DFT results

Formula, Symmetry, Case, Method, Density of states within about 0.2 eV of the Fermi level [states/eV per atom]
Ba2Ru2N3F3, Fmm2, -0.8% uniaxial strain along [100], LDA, 0.189